At the rev-vdW-DF2 level, SiCl3F on the Si-terminated (021) facet of TiSi2 in the C49 structure (axis convention a < c < b) shows a ΔZPVE on adsorption of 0.02 eV, a net atoms-in-molecules (AIM) charge of the adsorbate of -0.05 e, an adsorption-induced work function change at a coverage of one adsorbate per 1.36 nm² of 0.11 eV and a highest unscaled harmonic adsorbate frequency ω_max of 898 cm^-1.
At the ωB97M-V//PBE0-D3(BJ) level, the gas-phase reaction SiMe3(NEt2) + NH3 → SiMe3(NH2) + HNEt2 (remark: not checked against measurements; the barrier from the reactants' complex may be much higher) shows a one-step activation enthalpy at 298 K relative to the separated reactants of 139.8 kJ/mol, a one-step Gibbs free energy barrier at 298 K and 1 bar relative to the separated reactants of 189 kJ/mol, a one-step Gibbs free energy barrier at 500 K and 1 bar relative to the separated reactants of 223 kJ/mol and a one-step Gibbs free energy barrier at 700 K and 1 bar relative to the separated reactants of 256 kJ/mol.
According to r2SCAN+rVV10, pyridine adsorbed on bare Pt(111) (coverage 0.94 per nm², intact) has an adsorption-induced deformation energy of the surface of 0.45 eV, a distortion energy of the adsorbate, E_dist,ads of 1.27 eV, an interaction energy of the strained adsorbate and surface in the distortion/interaction analysis of -3.81 eV and a nonlocal dispersion contribution to the adsorption energy of -0.71 eV.
According to HSE06, O on N's site beside a vacancy of N in free-standing monolayer h-BN (remark: depends on the cell's size; not checked against measurements) has a formation energy when neutral (from O2 gas and N2 gas) of 6.39 eV.